cubic intermetallic MgLaCuZn in F-43m, #216 (at the lattice parameters of MgScCuZn) was studied in r2SCAN, where its electronic density of states near the Fermi level (within about 0.2 eV) equals 0.331 states/eV per atom, its average vF equals 5.241 10⁵ m/s, its free-carrier plasma energy averaged over all directions equals 3.937 eV and its directionally averaged resistivity–mean free path product equals 18.84 10⁻¹⁶ Ω m².

Within HSE06, In2GaNSb2 in P3m1 (+3% biaxial strain in the (11-20) plane) is found to have an electronic density of states near the Fermi level (within about 0.2 eV) of 0.139 states/eV per atom.

Within PBEsol, hexagonal strontium cadmium silicide SrCdSi in P63/mmc, #194 is found to have an electronic density of states near the Fermi level (within about 0.2 eV) of 0.223 states/eV per atom, an arithmetic mean of the Voigt and Reuss shear moduli of 34.12 GPa, an E_VRH of 82.54 GPa, a C11 of 122.3 GPa, a C12 of 33.40 GPa and a C13 of 27.70 GPa.

Within LDA, cubic intermetallic Ti2WNi in Fm-3m, #225 is found to have an electronic density of states near the Fermi level (within about 0.2 eV) of 0.478 states/eV per atom and an average vF of 3.194 10⁵ m/s.